Crystal; System; Method; Remark; Result
BH2 adsorbed on Mo(110) precovered with 6.2 Br per nm²; 1.12 nm² cell; rev-vdW-DF2; -; "shortest bond from adsorbate B to surface Mo 2.20 Å; shortest bond from adsorbate H to surface Mo 1.87 Å; longest B-H bond length within the adsorbate 1.31 Å"
BCl3 on clean β-Mo2N(001); intact molecule, surface coverage 0.69 nm^-2; vdW-DF2; "the surface is metastable, as it has a lower form; at best metastable, as a reacted form is lower in r2SCAN+rVV10"; shortest bond from adsorbate B to surface Mo 2.30 Å